Si2Cl6* on Si-terminated Mo5Si3(110) by rev-vdW-DF2 (remark: this method missed its lab check) -> E_ads (negative if bound) -0.52 eV, formation energy relative to HCl(g), SiH4(g) and H2(g) -5.27 eV
CH3N(CH3)CH2C(CH3)O on the Ni/Si-terminated (111) surface of NiSi by r2SCAN+rVV10//rev-vdW-DF2 (remark: the same calculation in rev-vdW-DF2 missed its lab check) -> E_ads (negative if bound) -3.17 eV, ΔEf [CH4(g)/H2O(g)/NH3(g)/H2(g) reference] 2.94 eV